bare amorphous Al2O3, etch step CH3Cl(g) → CH3 (on 1 O) + Cl (on 1 Al), with the surface's O-Al and O-Al formed, and O-Al parted (CH3Cl breaking its C-Cl bond), 1.11 nm² cell by r²SCAN+rVV10 (remark: one patch of a glass that a learned potential made) => scissile Cl–C bond length in the transition structure 2.38 Å, lower limit of the transition-state imaginary vibrational frequency 360 1/cm
Co(0001) at zero adsorbate coverage, etch step CH3Cl(g) → CH3 (on 3 Co) + Cl (on 3 Co) (CH3Cl breaking its C-Cl bond), periodic surface cell, 0.84 nm² in area by r²SCAN+rVV10 (remark: the saddle covers only a later part of the step; the saddle may be that of another motion) => Cl-C separation at the saddle point (bond broken in the reaction) 4.65 Å, lower limit of the imaginary vibrational frequency at the transition state 208 1/cm